Computed values

| compound | space group | experiment | theory | remark | result |
|---|---|---|---|---|---|
| Al$_2$Ge$_2$O$_7$ | C2/c, monoclinic | - | hybrid DFT (HSE06) | - | calculated least direct gap 5.56 eV; calculated band gap with spin-orbit coupling 5.56 eV |
| Dy$_2$HfO$_5$ (dysprosium hafnium oxide) | C2/c, monoclinic | - | hybrid DFT (HSE06) | 4f levels left out | calculated least direct gap 4.96 eV |
| Ca$_3$In$_2$O$_6$ (calcium indium oxide) | Pbam, orthorhombic | - | DFT (r2SCAN) | - | calculated least direct gap 2.39 eV |
| BaSb2O6 | P-31m | - | hybrid DFT (HSE06) | - | calculated least direct gap 4.99 eV |
| β-anhydrous magnesium chloride | P$\bar{3}$m1, trigonal | MgCl2 (R-3m): band gap 9.2 eV | hybrid DFT (HSE06) | - | calculated least direct gap 6.95 eV |
| Hg$_2$SeS | P3$_1$21, trigonal | - | r2SCAN+rVV10 | - | calculated least direct gap 1.27 eV; calculated band gap with spin-orbit coupling 1.25 eV |
| InGa3Te4 | P63mc | - | hybrid DFT (HSE06) | - | calculated least direct gap 1.19 eV; calculated band gap with spin-orbit coupling 0.80 eV |
| Hg$_4$SeS$_3$ | Pmn2$_1$, orthorhombic | - | hybrid DFT (HSE06) | - | calculated least direct gap 0.27 eV; calculated band gap with spin-orbit coupling 0.25 eV |